Computed values

r2SCAN on r2SCAN+rVV10 geometries gives a C atom (bonded to 3 H and C; one of 2 alike) of intact adsorbed InMe2(OiPr) on α-cristobalite SiO₂(101) with 4.9 Q³ silanols/nm² (at a coverage of 0.61/nm²) (remark: at best metastable, as a reacted form is lower) a Bader effective charge of carbon in the ground state of 0.02 e, a q_Bader(C) with the core hole (hole charge included) of -1.11 e, a number of electrons gained by the adsorbate on core-hole formation from Bader analysis, which overestimates the charge transfer of 0.06 and a range of initial-state C 1s core-level shifts among like atoms (max − min) of 0.35 eV.